Computed values

1. YHF (F-43m), under 4 GPa: r2SCAN meta-GGA electronic DOS in a window of about ±0.2 eV centered on the Fermi energy 0.372 states/eV per atom, mean carrier speed at the Fermi energy 4.730 10⁵ m/s
2. Co<sub>6</sub>Gd<sub>3</sub>Ge<sub>2</sub> (Im-3m): PBE+U E<sub>form</sub> -0.3 eV atom⁻¹